Computed values

## perfect fcc lattice of copper, loaded normal to the (771) plane at 0 K, laterally constrained and unsheared, in its minimal cell (no slip allowed)
DFT-r2SCAN results
remark: not checked against measurements
ideal tensile strength (the highest normal stress): 21.9 GPa